Calculated properties

Compound & System & Functional & Highest harmonic vibrational frequency [cm^-1] \\
\hline
aqueous [TiF2(OH)(H2O)3] complex & octahedral, doublet & B3LYP-D4/C-PCM with no outer waters & 3838 \\